Chlorine on the carbon site (site 2 of 2) in Zr<sub>2</sub>CN (P-3m1, #164) (site fraction 1/9) was studied in DFT (PBE), where its substitutional energy equals 0.48 eV. La substituting for Ba in BaSrIn2O5 (Cc) (1 in 4) was studied in PET-MAD-S 1.6 (machine-learned potential), where its substitutional energy equals -1.31 eV. Within DFT (PBE), sulfur on the selenium site (2-fold site) in Ba<sub>3</sub>SrH<sub>6</sub>N<sub>2</sub>Se<sub>12</sub> (P-6, #174) (site fraction 1/12) is found to have a substitutional energy of -0.21 eV. Te substituting for S (site 4 of 4) in TaW2MoS8 (P-6m2) (1 in 24) was studied in PBE+D3(BJ), where its substitutional energy equals 1.65 eV. Lithium on the zinc site in Mg<sub>3</sub>Zn<sub>2</sub>CdO<sub>6</sub> (P31m, #157) (site fraction 1/6) was studied in r2SCAN+rVV10, where its substitutional energy equals 1.20 eV. Phosphorus on the tellurium site (site 1 of 2) in SnGe<sub>2</sub>SeTe<sub>2</sub> (Cm, #8) (site fraction 1/8) was studied in DFT (PBE) (remark: doubtful: it includes the strain energy of another functional's geometry), where its substitutional energy equals 0.72 eV. Within SevenNet-l3i5 (machine-learned potential), silicon on the boron site in calcite-type gallium borate (R-3c, #167) (site fraction 1/8) is found to have a substitutional energy of 1.44 eV. Within SevenNet-0 (machine-learned potential), tellurium on the selenium site (next to 3 Cd and 1 Zn) in CdZnSe<sub>2</sub> (P3m1, #156) (site fraction 1/18) is found to have a substitutional energy of 0.57 eV. Within PET-OMat-S (machine-learned potential), silver on the indium site in Pt<sub>5</sub>InP (P4/mmm, #123) (site fraction 1/4) is found to have a substitutional energy of 1.56 eV. Lanthanum on the barium site in BaScGeH (P-6m2, #187) (site fraction 1/8) was studied in r2SCAN meta-GGA, where its substitutional energy equals 0.02 eV. Indium on the lead site in Li<sub>3</sub>Pb (Fm-3m, #225) (site fraction 1/8) was studied in DFT (PBE) (remark: doubtful: it includes the strain energy of another functional's geometry), where its substitutional energy equals 0.27 eV. Sulfur on the phosphorus site in B3 aluminium phosphide (site fraction 1/16) was studied in r2SCAN meta-GGA (remark: doubtful: it includes the strain energy of another functional's geometry), where its substitutional energy equals 0.41 eV. Cu substituting for Mg in MgZnO2 (P-4m2) (1 in 8) was studied in r2SCAN meta-GGA (remark: doubtful: it includes the strain energy of another functional's geometry), where its substitutional energy equals 5.05 eV. Silver on the cadmium site in alpha-cadmium sulphate (Pmn2<sub>1</sub>, #31) (site fraction 1/4) was studied in r2SCAN meta-GGA (remark: doubtful: it includes the strain energy of another functional's geometry), where its substitutional energy equals 3.38 eV. Hydrogen on the oxygen site in CuO (copper(II) oxide) (P4<sub>2</sub>/mmc, #131) (site fraction 1/16) was studied in WC (remark: doubtful: it includes the strain energy of another functional's geometry), where its substitutional energy equals 1.84 eV. Gold on the tin site (site 2 of 2) in PbSn<sub>2</sub>O<sub>3</sub> (P2<sub>1</sub>/m, #11) (site fraction 1/8) was studied in PBE+D3(BJ), where its substitutional energy equals 2.90 eV. Within DFT (PBE), nitrogen on the phosphorus site (site 3 of 3) in In<sub>4</sub>P<sub>3</sub>As (Pm, #6) (site fraction 1/12) is found to have a substitutional energy of 1.38 eV. Chlorine on the oxygen site in CsOs<sub>2</sub>O<sub>6</sub> (I4<sub>1</sub>/amd, #141) (site fraction 1/24) was studied in DFT (PBEsol), where its substitutional energy equals 1.08 eV. Within DFT-LDA, Sb substituting for Se (site 2 of 3) in W2SSe3 (P3m1) (1 in 12) is found to have a substitutional energy of 2.12 eV. S substituting for N (site 1 of 6) in Hf2TiNb3N6 (P3m1) (1 in 24) was studied in PET-OMAD-S (machine-learned potential), where its substitutional energy equals 2.92 eV. Nitrogen on the carbon site (site 2 of 6) in HfSi<sub>5</sub>C<sub>6</sub> (Pm, #6) (site fraction 1/12) was studied in DFT (PBEsol) (remark: doubtful: it includes the strain energy of another functional's geometry), where its substitutional energy equals -0.87 eV. Bismuth on the tantalum site (site 2 of 2) in Ta<sub>3</sub>WN<sub>4</sub> (P-6m2, #187) (site fraction 1/12) was studied in PET-MAD-S 1.6 (machine-learned potential), where its substitutional energy equals 6.49 eV. Boron on the silicon site (site 1 of 2) in HfSnSi<sub>2</sub>O<sub>8</sub> (I-4m2, #119) (site fraction 1/6) was studied in PET-OMat-S (machine-learned potential), where its substitutional energy equals 3.50 eV. Within PBEsol+D3(BJ), Pb substituting for Ga in InGaN2 (I-42d) (1 in 8) (remark: doubtful: it includes the strain energy of another functional's geometry) is found to have a substitutional energy of 3.11 eV. Within rev-vdW-DF2, S substituting for Se (next to 3 W) in MoWSe4 (P-6m2) (1 in 16) (remark: doubtful: it includes the strain energy of another functional's geometry) is found to have a substitutional energy of -0.72 eV. Cadmium on the bismuth site in BiRuO<sub>3</sub> (R3c, #161) (site fraction 1/6) was studied in PET-OMAD-S (machine-learned potential), where its substitutional energy equals 0.25 eV. Hg substituting for Cu (4-fold site) in Cu4SnAs10 (R3m) (1 in 8) was studied in DFT (PBE) (remark: doubtful), where its substitutional energy equals 0.92 eV. Within MACE-MPA-0 (machine-learned potential), gallium on the cadmium site in CdAl<sub>2</sub>Te<sub>4</sub> (I4<sub>1</sub>/amd, #141) (site fraction 1/4) is found to have a substitutional energy of 0.11 eV. Within revTPSS, bromine on the sulfur site in a sheet of WSSe (site fraction 1/12) (remark: doubtful: it includes the strain energy of another functional's geometry) is found to have a substitutional energy of 1.98 eV. Within r2SCAN meta-GGA, vanadium on the titanium site in Ti<sub>2</sub>HfCN<sub>2</sub> (I4/mmm, #139) (site fraction 1/10) (remark: doubtful: it includes the strain energy of another functional's geometry) is found to have a substitutional energy of 1.32 eV. Indium on the aluminum site (site 4 of 5) in GaAl<sub>5</sub>As<sub>6</sub> (P3m1, #156) (site fraction 1/15) was studied in r2SCAN+D3(BJ) (remark: doubtful: it includes the strain energy of another functional's geometry), where its substitutional energy equals 0.55 eV. Bismuth on the tungsten site in WMoS<sub>4</sub> (P-6m2, #187) (site fraction 1/4) was studied in r2SCAN+rVV10 (remark: doubtful: it includes the strain energy of another functional's geometry), where its substitutional energy equals 6.51 eV.